At the HSE06 ΔSCF on r2SCAN+rVV10 geometries level, a C atom (bonded to 3 H and C; one of 3 alike) of intact adsorbed tBuCOOH on dried amorphous SiO2 substrate with exposed, strained silicon sites and 1.4 × 10¹⁴ free OH groups per cm² (coverage 0.69 per nm²) (remark: not checked against measurements; one small patch, and a learned potential made the glass; the surface is metastable, as it has a lower form; at best metastable, as a reacted form is lower) shows a core-level C 1s binding-energy shift (relative to C bonded to 3 H and C in gaseous tBuCOOH) of 0.54 eV. At the r2SCAN ΔSCF on r2SCAN+rVV10 geometries level, a C atom (in C14H17Ru; bonded to 3 H and C) of the adsorbed product of the step Ru(EtCp)2 → C14H17Ru* + H* (Ru(EtCp)2 dissociates at a C-H bond of an ethyl's CH3) on clean Ru(0001) (coverage 0.99 per nm²) (remark: not checked against measurements; the product may have lower forms; the hole is probably overscreened in this small cell; a charge-transfer final state, so the main line may lie higher) shows a core-level C 1s binding-energy shift (relative to C bonded to 3 H and C in gaseous Ru(EtCp)2, after adding the adsorbate-free surface's work function) of 0.74 eV and a final-state (screening) part of the C 1s shift (relative to C bonded to 3 H and C in gaseous Ru(EtCp)2, after adding the adsorbate-free surface's work function) of -1.10 eV.